When RbTi<sub>3</sub>NbO<sub>9</sub> (Pmn2<sub>1</sub>) is calculated with r2SCAN shifted to the HSE06 gap, the refractive index extrapolated to infinite wavelength is 2.15, the optical permittivity ε<sub>opt</sub> is 4.61, the index of refraction at 589 nm is 2.22, the long-wavelength birefringence is 0.135, the birefringence at 589 nm is 0.157 and the V-number is 22.
We ran r2SCAN shifted to the HSE06 gap on CaCu<sub>2</sub>SiSe<sub>4</sub> (I-42m) and found that its refractive index extrapolated to infinite wavelength is 2.54, its optical permittivity ε<sub>opt</sub> is 6.46, its index of refraction at 589 nm is 2.74, its long-wavelength birefringence is 0.065, its birefringence at 589 nm is 0.064 and its E<sub>onset</sub> (direct absorption, α = 1/μm) is 2.66 eV.
We ran r2SCAN+U shifted to the HSE06 gap on Fe<sub>3</sub>(BO<sub>3</sub>)<sub>2</sub> (Pnnm) and found that its refractive index extrapolated to infinite wavelength is 1.85, its optical permittivity ε<sub>opt</sub> is 3.42, its index of refraction at 589 nm is 1.88, its long-wavelength birefringence is 0.030, its birefringence at 589 nm is 0.030 and its V-number is 39.
We ran r2SCAN+rVV10 shifted to the HSE06 gap on SrPb2O2Cl2 (C2/m) and found that its refractive index extrapolated to infinite wavelength is 2.01, its optical permittivity ε<sub>opt</sub> is 4.04, its index of refraction at 589 nm is 2.08, its long-wavelength birefringence is 0.100, its birefringence at 589 nm is 0.110 and its V-number is 20.